At the derived from the RPA on the spins' coupling (on r2SCAN+U's orbitals) level, NaMnO2 (Pmmn) shows a lead of the best antiparallel order over parallel spins by the RPA of 73 meV per magnetic atom.

At the r2SCAN+rVV10 level, cubic BaSnO3 (Pm-3m) shows an energy of formation of -2.56 eV/atom.

According to DFT-r2SCAN, the (100) surface of BeSO4 (I-4) has a surface energy of 0.56 J/m2.

At the DFT-r2SCAN level, the (20-23) V2GeN surface (No. 194) shows a surface energy of 1.66 J/m2.

At the PBEsol+DMFT at 600 K with a fixed double counting level, Zr2Mo2C3 (No. 12) (double counting: fixed, bands: pbesol, kelvin: 600) shows a magnetic ions' share of the states at the poorer edge of the gap by DMFT, taken as 0 if there is no gap or a wide band sets it of 0.00 %.

At the derived from ABINIT (r2SCAN) and from the RPA on formation and cohesion (on r2SCAN's orbitals) level, Sc2NS (P63/mmc) shows a disagreement between the RPA's formation energy and the functional's of 0.07 eV per atom.

At the r2SCAN+D4 level, C14H7O3N2Cl2F (P-1) shows a theoretical band gap of 2.43 eV.

At the DFT-r2SCAN level, the (010) BeGeN2 surface (No. 33) shows a surface energy of 2.13 J/m2.

According to DFT-r2SCAN, Zr3TaGa2N2 (No. 156) has a shear modulus of 91 GPa and a Young's modulus of 230 GPa.

At the DFT-r2SCAN level, Mg7Pt2Au2 (Imm2) shows a mass that the first step gives off as Mg of 5.1 %.

According to r2SCAN+rVV10, Cd3Se2S (No. 9) has a shear modulus of 15 GPa and a Young's modulus of 41 GPa.

According to DFT-r2SCAN, the (20-23) NiAs-type CrSe surface (No. 194) has a work function of 4.15 eV.

According to DFT-HSE06, MgSn2O3 (Pnma) has a theoretical band gap of 1.68 eV.

At the DFT-r2SCAN level, Pd2Se3 (Pmmn) shows a volume of 24.9 Å³/atom.

According to DFT-r2SCAN, YZr4N4 (I4/m) has a shear modulus of 126 GPa and a Young's modulus of 313 GPa.

According to r2SCAN+rVV10, PN5S3F2 (No. 160) has a bulk modulus of 12 GPa.